chalcopyrite AgGaSe<sub>2</sub> | r²SCAN | polaron-renormalised hole mass 0.42 m_e
chalcopyrite ZnSiP2 (I-42d) | r²SCAN | polaron-renormalised hole mass 0.45 m_e